Within r2SCAN+rVV10, PaTe (No. 221) (remark: the magnetic order is undecided) is found to have a magnetic moment per atom of 0.79 μB per atom.
BiSbS$_2$I$_2$ (No. 31) was studied in r2SCAN+rVV10 (remark: without LO-TO splitting), where its highest-frequency Γ mode without LO–TO splitting equals 325 cm^-1.
Within HSE06, mercurous oxide (Hg$_2$O) (No. 152) is found to have a calculated smallest direct gap of 1.30 eV.
Within r2SCAN, double perovskite Ba$_2$ScNbO$_6$ (No. 225) is found to have a volume per atom of 14.0 Å³/atom.
wurtsalt ZnZrN$_2$ (No. 156) was studied in r2SCAN+D4 with independent particles and r2SCAN+D4's gap, where its high-frequency dielectric constant ε$_∞$ in the independent-particle approximation equals 7.98 and its difference in optical absorption threshold between polarizations equals 0.12 eV.
Within r2SCAN, AgCu$_2$Se$_2$ (No. 113) is found to have a spectral width of the hyperbolic region of 0.00 eV, a metric chroma (C*) of 13, a lightness L* of 49, a CIE a* of -3, a CIE 1976 colour parameter b* of -13 and a minimum ħω_p over polarizations of 2.23 eV.
RbPt$_2$Se$_3$ (No. 166) was studied in HSE06, where its calculated energy band gap equals 1.68 eV.
La$_2$Bi$_3$Te$_3$I$_9$ (No. 8) was studied in HSE06+D3, where its calculated energy band gap equals 1.09 eV.
LiRh (No. 221) was studied in r2SCAN, where its heat of formation equals 0.07 eV per atom.
Cs2Sr2(CO3)3 (I213) was studied in PBEsol, where its magnetic moment per atom equals 0.00 μB per atom.
Lu2Cu2HgSe5 (R3m) was studied in HSE06, where its calculated smallest direct gap equals 1.42 eV, its ρ equals 7.38 g/cm³ and its decomposition energy ΔE$_d$ (compound minus competing phases) equals 27 meV per atom.
Within r2SCAN, CsSb$_4$O$_6$I (No. 191) is found to have a high-frequency dielectric constant of 4.10.